Calculated properties

[r2SCAN+U] Na2SrMnV2O8 [P21/c], Ti interstitial (Ti_i): change of the cell's net moment with one Ti atom added = 2 μB